Calculated properties

compound; theory; E_rel (start = 0) [eV]
HfO2: monoclinic HfO2 with 1 Cu, 1 F and 1 H added, and 1 O removed, in charge state +1, structure d465d1; PBEsol; -1.24